Q: What does r2SCAN give for α-PbO2-type GeO2?
A: The a-axis lattice constant is 4.317 angstrom, the unit cell dimension b is 5.331 angstrom and the lattice parameter c is 4.782 angstrom.